{"formula": "orthorhombic CuCsTe", "sg": "Cmcm, orthorhombic", "xc": "DFT (r2SCAN)", "calculated density [g/cm^3]": 4.37, "ΔE vs. competing phases [meV per atom]": 106, "cohesive energy [eV per atom]": 2.92}
{"formula": "R-manganese dioxide", "xc": "r2SCAN+U+rVV10", "calculated density [g/cm^3]": 4.90, "ΔE vs. competing phases [meV per atom]": 14, "experiment": "density = 4.87 g/cm³ (ramsdellite, X-ray density)"}
{"formula": "cubic Sn2Ni3S2", "sg": "I213, cubic", "xc": "DFT (r2SCAN)", "calculated density [g/cm^3]": 6.70, "ΔE vs. competing phases [meV per atom]": 27, "cohesive energy [eV per atom]": 4.13, "DOS at E_F [per eV per atom]": 0.42, "experiment": "Sn2Ni3S2 (rhombohedral, R-3m): density = 6.97 g/cm³ (calculated from X-ray cell)"}
{"formula": "BiThTe", "sg": "P4/nmm", "xc": "r2SCAN+rVV10", "calculated density [g/cm^3]": 10.13, "ΔE vs. competing phases [meV per atom]": -33, "cohesive energy [eV per atom]": 4.92, "DOS at E_F [per eV per atom]": 0.48}
{"formula": "monoclinic Pd6Fe2Na", "sg": "C2/m, monoclinic", "xc": "DFT (r2SCAN)", "calculated density [g/cm^3]": 9.55, "cohesive energy [eV per atom]": 3.98, "DOS at E_F [per eV per atom]": 0.546}
{"formula": "rhombohedral antimony arsenide", "sg": "R3m, rhombohedral", "xc": "r2SCAN+rVV10", "calculated density [g/cm^3]": 6.31, "ΔE vs. competing phases [meV per atom]": -11, "cohesive energy [eV per atom]": 2.94, "DOS at E_F [per eV per atom]": 0.09, "experiment": "SbAs (allemontite, R-3m): density = 6.277 g/cm³ (X-ray cell)"}
{"formula": "monoclinic IrFeCa2O6", "sg": "C2/m, monoclinic", "xc": "DFT (r2SCAN)", "calculated density [g/cm^3]": 6.19, "ΔE vs. competing phases [meV per atom]": 29, "cohesive energy [eV per atom]": 5.37, "DOS at E_F [per eV per atom]": 0.36}
{"formula": "ZrPtGa", "sg": "P-62c", "xc": "DFT (r2SCAN)", "calculated density [g/cm^3]": 11.23, "ΔE vs. competing phases [meV per atom]": -86, "cohesive energy [eV per atom]": 5.82, "DOS at E_F [per eV per atom]": 0.36}